Simulation summary

one Nb atom on suspended single-layer 1H-MoS2 with a vacancy cluster of one Mo plus three nearest-neighbour S atoms, cut from the top face, at its most stable site | r2SCAN+rVV10 | z (mid-plane of the sheet = 0) -0.16 Å | q_Bader(Nb) 1.29 e | Nb magnetic moment (Hirshfeld) 0.01 μ_B | total spin moment M_tot 1 μ_B | closest Nb–S distance 2.36 Å | closest Nb–Mo distance 3.01 Å
initially bare Si(100), with buckled dimers (p(2×2)), after adsorbing 13.5 Cl per nm², reaction Cl(g) → Cl(surface), 1.18 nm² cell | rev-vdW-DF2//r2SCAN+rVV10 (remark: r2SCAN+rVV10 missed its lab check on metals; a rebuilt layer, which a real surface needn't reach) | mean energy change of the reaction on going from zero to this coverage -3.45 eV
β-Si3N4(0001) covered with NH2 (6.0 nm⁻²) and NH (6.0 nm⁻²), band of the symmetric N-H stretch of hydrogen-bonded NH2 bonded to Si (one mode per cell) at the reacting site after the step N-H* + Hf(MeCp)2Me(OMe) → N-Hf(MeCp)2(OMe)* + CH4, 1.5 nm² surface cell | DFT-PBEsol (remark: the product may have lower forms) | mean length of the bonds involved in the stretch 1.025 Å
gas-phase dissociative electron attachment e⁻ + V(O)Me → VMe + O⁻ | PBE0-D3(BJ)//ωB97X-D3(BJ) (remark: not checked against measurements) | reaction threshold energy from thermochemistry at 0 K 4.78 eV
rhombohedral lithium metaniobate in R3c, Ru-for-Li substitution (RuLi) | r2SCAN with HSE06 band edges | 0–0 transition energy for hole capture starting from charge state +2 2.67 eV | Franck–Condon shift for hole capture at charge +2 0.92 eV | mean energy of the phonons coupled to hole capture by a centre of charge +2 66 meV | lower bound on the electron–phonon coupling strength (Huang–Rhys S) for hole capture at defect charge +2 13.8 | classical barrier height E_b for nonradiative h⁺ capture at q = +2 0.84 eV | free-to-bound emission linewidth at 300 K (hole capture in charge state +2) 0.63 eV
corundum (aluminum(III) oxide), Rh-for-Al substitution (RhAl), total magnetic moment 0 μB for q = 0 and 1 μB for q = -1 | HISS + one-dimensional multiphonon theory with HSE06 coupling (remark: the carrier changes its orbital on the way; from an extrapolated curve; such values missed their lab check badly, and real capture can be far faster) | direct multiphonon electron capture cross-section at 300 K, charge state 0 3.2e-19 cm²
dissociative electron attachment to gas-phase IrOF3 yielding IrOF2⁻ + F | r2SCAN-D4//ωB97X-D3(BJ) (remark: not checked against measurements) | reaction threshold energy from thermochemistry at 0 K 0.40 eV
a single Cu adatom on one layer of pseudomorphic Ag on Mo(110) | r2SCAN+rVV10 (remark: the clean slab's structure differs between functionals; the added element's arrangement is assumed) | place-exchange energy with a surface atom -0.759 eV
4H-carborundum, Ga-for-Si substitution (GaSi), Si(h) site, total magnetization 1 μ_B (q = 0) and 0 μ_B (q = -1) | DFT-HSE06 (remark: such values missed their lab check) | spectral width of the emission at T = 0 K (e⁻ capture, initial q = 0) 0.38 eV
clean TiN(100), reaction Hf(OiPr)4 → Hf(OiPr)3* + OiPr* (Hf(OiPr)4 = tetraisopropoxohafnium), surface cell area 1.78 nm² | rev-vdW-DF2//r2SCAN+rVV10 (remark: r2SCAN+rVV10 missed its lab check on barriers) | activation energy E_a referenced to the adsorbed state 1.88 eV | ΔE_TS (vs. separated reactants) -1.52 eV
lanthanum-doped Al0.67Sc0.33N, hexagonal BN-like polymorph with planarity enforced, 2.08% cation-site doping, fully relaxed, single Al31Sc16LaN48 SQS | r2SCAN+rVV10 | CN_eff(N) 4.5 | mean bond length of nitrogen atoms 2.021 Å
amorphous phase of In-Ga-Zn-O with 1:1:4 cation stoichiometry, O atom (bonded to 2 Ga and 1 Zn; 2.77 Å from the defect) at interstitial H (charge -1; as a hydroxyl; nearest metals Ga at 2.4 Å, Zn at 2.5 Å, Zn at 2.6 Å, Ga at 2.8 Å and Ga at 3.0 Å) | DFT-r2SCAN (remark: such values missed their lab check; a learned potential made the glass; it may ionize in a larger cell; metals trap two of the electrons, and in HSE06 such forms are almost never as stable as charge +1) | C_Q(¹⁷O) 5.14 MHz | η_Q 0.37
zinc monoxide, vanadium-for-Zn substitution, charge +2, spin 1/2, about Cs symmetry, nucleus: O with 4 Zn at 1.95 to 1.99 Å, 3.79 Å from the atom with the most spin, mean of 2 alike | r2SCAN on HSE06 geometries | ¹⁷O quadrupole coupling constant 0.33 MHz | integrated spin magnetization in the atom's Voronoi volume 0.001 electrons
antipolar orthorhombic (Pbca) ZrO2 doped with 12.5 cat.% Er, charge-compensated by oxygen vacancies on 3.12% of the O sites, fully relaxed, single Zr28Er4O62 SQS | DFT-PBEsol (remark: not checked against measurements; a more distorted form of the stress-free polar phase is lower) | total energy relative to the ferroelectric orthorhombic phase (Pca21) -15.8 meV per formula unit
the gas-phase dissociative electron attachment e⁻ + iPrOH → iPr⁻ + OH, parent molecule: isopropanol | r2SCAN-D4//ωB97X-D3(BJ) (remark: not checked against measurements) | reaction threshold energy from thermochemistry at 0 K 4.13 eV
reaction AlH(N(CH3)3)* → Al(N(CH3)3)* + H* on Al-terminated Al3Ti(110) | harmonic transition-state theory on rev-vdW-DF2 (remark: this method missed its lab check on barriers; the saddle has no imaginary mode on a rigid slab) | log10(k_f/s⁻¹) at 200 °C 7.4 | log10(k_f/s⁻¹) at 300 °C 8.3 | log10(k_f/s⁻¹) at 400 °C 9.0 | log₁₀(k_−1/s⁻¹), reverse step, per site with θ = 1 for each reacting adsorbate, T = 300 °C 9.5
clean cobalt (0001) surface, ordered monolayer of the phosphonic acid C11H25O4P (R-PO(OH)2 → RPO3H* + ½ H2, R = 11-hydroxyundecyl), 1-molecule cell, 4.76 molecules/nm² | rev-vdW-DF2 (remark: this kind of calculation missed its lab check; such changes were mostly too negative) | work function change upon coating -1.28 eV
low-density amorphous structure of InGaZnO4 at 4.75 grams per cubic centimetre, O atom (bonded to 1 In and 2 Zn; 3.54 Å from the defect) at an O vacancy holding one H (charge -1; as H on metal; the missing O was bonded to 2 In and 1 Zn; nearest metals In at 1.4 Å, In at 2.4 Å, Zn at 2.6 Å, Ga at 3.1 Å and In at 3.7 Å) | HSE06 on r2SCAN geometries (remark: such values missed their lab check; a learned potential made the glass; metals trap two of the electrons, and in HSE06 such forms are almost never as stable as charge +1) | C_Q(¹⁷O) -4.75 MHz
polar orthorhombic (Pca21) ZrO2 with Mg on 9.38% of the cation sites and compensating vacancies on 4.69% of the O sites, stress-free, one quasi-random Zr29Mg3O61 cell, uniform polarization reversal through the tetragonal structure | DFT-PBEsol (remark: not checked against measurements; a more distorted form of the stress-free polar phase is lower; probably an upper bound) | polarization reversal barrier 17.4 meV per formula unit
alpha-quartz silicon(IV) oxide in P3_221, Ge-for-Si substitution next to a N-for-O substitution (GeSi–NO), charge +1, spin 1, about C1 symmetry, nucleus: O with 2 Si at 1.58 to 1.64 Å, 2.67 Å from the atom with the most spin | PBEsol on HSE06 geometries | ¹⁷O A_iso 0.16 MHz | anisotropic ¹⁷O hyperfine coupling constant b (A∥ = a + 2b) -3.68 MHz | ¹⁷O quadrupole coupling constant -4.88 MHz | integrated spin magnetization in the atom's Voronoi volume 0.047 electrons
adsorbed platinum cluster of 2 atoms on clean monoclinic HfO2(-111), putative global minimum, unreacted with the surface | HSE06+D3(BJ)//r2SCAN+rVV10 (remark: the same calculation in r2SCAN+rVV10 missed its lab check; a lower structure may have been missed) | average binding energy per atom of the supported cluster, free-atom reference (positive = bound) 3.46 eV
clean Si0.75Ge0.25(001)-2×1, band of the umbrella of SiH3 bonded to Si (one mode per cell) at the reacting site after the step SiH4(g) → SiH3* + H* (at the two atoms of one dimer (bare Si and bare Si)), 2.4 nm² surface cell | DFT-PBEsol (remark: the product may have lower forms) | harmonic vibrational frequency 805 cm-1
Bi-doped polar orthorhombic HfO2 (Pca2₁) with Bi on 6.25% of cation sites and charge-compensating vacancies on 1.56% of O sites, σ = 0, Hf30Bi2O63 SQS (one configuration), homogeneous P reversal through P4_2/nmc | r2SCAN+rVV10 (remark: this method missed its lab check; the tetragonal structure is distorted; real films switch at far lower fields) | homogeneous-switching coercive field from the path's steepest slope, forward 16.9 MV/cm | intrinsic coercive field from the maximum slope of the switching path, backward 11.9 MV/cm
Cu/1T-PtSe2 monolayer with one upper-face Se monovacancy (one Cu atom, no substrate) | r2SCAN+rVV10 (remark: this method missed its lab check) | binding strength at the deepest site, measured from the isolated atom (positive if bound) 3.77 eV | most favourable site energy per Cu atom relative to bulk Cu 0.36 eV | ΔE at the most stable site, relative to an adatom on the defect-free sheet -1.66 eV